| Crystal | Space group | System | Theory | Remark | ε(0) | experimental value |
|---|---|---|---|---|---|---|
| MgCdHgZnS4 | Pm | - | DFT (PBEsol) | doubtful | 10.7 | - |
| AgBr | P42/mnm | - | r2SCAN meta-GGA | - | 6.5 | AgBr (bromirite, Fm-3m): static permittivity 12.4 |
| β-BaHfP2O8 | - | +0.75% biaxial strain in the (0001) plane | r2SCAN meta-GGA | - | 13.8 | - |
| MgCdZn2S4 | Cm | +2.4% biaxial strain in the (001) plane, other dimensions held | DFT (PBEsol) | - | 9.2 | - |
| RbTlSe | R3m | on the lattice of RbTlS | r²SCAN+D3(BJ)-ATM | - | 8.9 | - |
| Al4P2AsSb | I-4 | - | DFT (PBEsol) | doubtful | 11.8 | - |
| ZnGa2ZrN4 | I-4 | - | r²SCAN+D3(BJ) | - | 11.7 | - |
| CaInAsO | P63mc | - | DFT (PBEsol) | doubtful | 16.7 | - |